Simulation summary

Formula & Symmetry & Functional & Remark & Result \\
\hline
V3TeI4Cl3 & No. 8 & r2SCAN+U+rVV10 & - & number of electrons in occupied 5p states per I atom 5.3; occupied I 5p band center relative to the valence band maximum -2.32 eV; number of electrons in occupied 3p states per Cl atom 5.5; occupied Cl 3p band center relative to the valence band maximum -3.78 eV \\
CsLi2OsCl8 & P-1 & r2SCAN+rVV10 & - & calculated Eg 0.9 eV \\
barium cuprate (BaCuO2) & No. 166 & r2SCAN & - & volume 22 Å^3/atom \\
C10H12I4N2Pb & No. 14 & r2SCAN+rVV10 & - & mean Bader effective charge QB of N -1.17 e; mean Bader effective charge QB of H 0.27 e; mean Bader effective charge QB of Pb 1.01 e; mean Bader effective charge QB of C 0.05 e; mean Bader effective charge QB of I -0.60 e \\
Y2Zr & I4/mmm & r2SCAN & - & mean Bader effective charge QB of Y 0.67 e; mean Bader effective charge QB of Zr -1.33 e \\
bismuth iron oxide (BiFeO3) & No. 12 & r2SCAN+U shifted to the HSE06 gap & - & direct absorption edge (α = 1 μm⁻¹) 3.53 eV; calculated absorption onset energy minus bandgap 0.21 eV; direct absorption edge (α = 10 μm⁻¹) 3.72 eV; direct absorption coefficient at 589 nm 0.00 per μm; ideal PCE at 0.5 μm absorber thickness (direct transitions only) 1.2 % \\
InGa2Al2 & C2/m & r2SCAN & - & ΔEf 0.1 eV/atom \\
Mg2RuSi2 & No. 12 & r2SCAN & - & stiffness matrix element C44 26.0 GPa; stiffness matrix element C55 58.3 GPa; stiffness matrix element C66 55.4 GPa; stiffness matrix element C15 0.0 GPa; stiffness matrix element C25 11.3 GPa; stiffness matrix element C35 1.9 GPa \\
MoNi9In2 & No. 123 & r2SCAN & - & plasma frequency 2.18 eV; Fermi-surface rms average of vF 2.72 ×10⁵ m/s; interconnect figure of merit ρλ 32.3 ×10⁻¹⁶ Ω m²; ħω_p,min 1.54 eV; largest principal plasma frequency 2.44 eV; resistivity–mean free path product along the best axis 25.9 ×10⁻¹⁶ Ω m² \\
Ca3Ce2HfP6 & C2/m & r2SCAN & - & zz component of the Hf electric-field-gradient tensor in its principal axis system 1.38 ×10²¹ V/m²; asymmetry parameter η of the Hf EFG tensor 0.34; magnitude of the Hf quadrupole coupling constant 112 MHz; frequency of the uppermost Hf NQR line 23.8 MHz \\
Ag4HgSi2S7 & Cc & r2SCAN & - & shear modulus 14.5 GPa; Young's modulus of elasticity 40.0 GPa; Poisson's ratio 0.37; ρ 4.96 g cm⁻³; bulk modulus of elasticity 52.3 GPa; universal elastic anisotropy index 0.19 \\
YCo4Zn & F-43m & r2SCAN & - & plasma frequency 4.20 eV; Fermi-surface rms average of vF 3.00 ×10⁵ m/s; interconnect figure of merit ρλ 9.90 ×10⁻¹⁶ Ω m²; spin polarization of the current 28 % \\
Ra2PoSe2 & No. 139 & r2SCAN+rVV10 & - & Po–Se nearest-neighbor distance 2.92 angstrom; Ra–Se nearest-neighbor distance 3.32 angstrom \\
KBe2PH2 & No. 63 & HSE06 & - & calculated Eg 3.3 eV \\
LiAcPuO5 & No. 15 & r2SCAN & - & average electron effective mass 8.50 m0 \\
Sr2ZnGe2 & C2/m & r2SCAN & - & absorption cross section per unit volume of a small sphere in water from 400 to 700 nm 9.8 μm²/μm³; absorption cross section per unit volume of a small sphere in water from 700 to 1350 nm 3.1 μm²/μm³ \\
NaAgPdF6 & No. 163 & r2SCAN & - & distance to the convex hull 6 meV/atom; cohesive energy 3.32 eV/atom; ρ 4.59 g cm⁻³ \\
Sc2NiPt2Zn & No. 72 & r2SCAN & - & ΔEf -0.9 eV/atom \\
TaS2Br2 & P-1 & r2SCAN+rVV10 & - & calculated Eg^dir 1.75 eV; calculated E_gap with SO coupling 1.65 eV \\
CsPd2S3 & No. 166 & r2SCAN+rVV10 & - & ΔEf -0.8 eV/atom \\
K2Mn(SO4)2·2H2O & No. 2 & r2SCAN+U & - & mean Bader effective charge QB of K 0.89 e; mean Bader effective charge QB of Mn 1.63 e; mean Bader effective charge QB of H 0.64 e; mean Bader effective charge QB of S 4.07 e; mean Bader effective charge QB of O -1.41 e \\
Ca2OSe & No. 129 & r2SCAN shifted to the HSE06 gap & - & direct absorption edge (α = 1 μm⁻¹) 4.01 eV; calculated absorption onset energy minus bandgap 0.49 eV; direct absorption edge (α = 10 μm⁻¹) 4.52 eV; direct absorption coefficient at 589 nm 0.00 per μm; ideal PCE at 0.5 μm absorber thickness (direct transitions only) 0.1 % \\
BaMg4Pd & Pmma & r2SCAN & - & calculated Eg 0.0 eV \\
Ca2CuTeO6 & No. 14 & r2SCAN+U & - & number of electrons in occupied 2p states per O atom 5.2; occupied O 2p band center relative to the valence band maximum -2.29 eV \\
Y2PdSn4 & No. 38 & r2SCAN & metallic, and in good metals electrons carry most of the heat & ratio of bulk to shear moduli (K/G) 2.26; longitudinal speed of sound 3.98 km s⁻¹; vt 2.10 km s⁻¹; mean sound velocity vm 2.35 km s⁻¹; Debye temperature 239 K; amorphous limit of the lattice thermal conductivity 0.53 W/m·K \\
K2In2GeO6 & No. 12 & r2SCAN & - & energy spacing of the two uppermost valence bands 0.05 eV \\
Dy2(SO3)2(SO4)·2H2O & No. 15 & r2SCAN shifted to the HSE06 gap & - & 589 nm refractive index along an indicatrix axis inclined at 24° to a 1.64; refractive index n along [010] at λ = 589 nm 1.71; n(589 nm) at 12° from c 1.73 \\
Li2ZnGeS4 & Pc & r2SCAN + SOC & - & valence-band split-off energy 0.076 eV; valence-band spin splitting 0.00 meV; conduction-band spin splitting 3 meV \\
PtBiSb & P213 & r2SCAN & - & real part of the dielectric function at 633 nm 4.8; imaginary permittivity ε″ at 633 nm 36 \\
CaCu9Ge4 & I4/mcm & r2SCAN & - & mean Bader effective charge QB of Ca 1.46 e; mean Bader effective charge QB of Cu -0.06 e; mean Bader effective charge QB of Ge -0.22 e \\
Zr5Ir2Bi2 & No. 64 & r2SCAN & - & mean Bader effective charge QB of Zr 1.55 e; mean Bader effective charge QB of Ir -2.51 e; mean Bader effective charge QB of Bi -1.37 e \\
WAl3 & No. 12 & r2SCAN & - & mean Bader effective charge QB of W -3.67 e; mean Bader effective charge QB of Al 1.22 e \\